{"compound": "tetragonal Ba3Sn2", "space_group": "#127", "system": "(111) face", "method": "r²SCAN+rVV10", "work function φ [eV]": 2.5}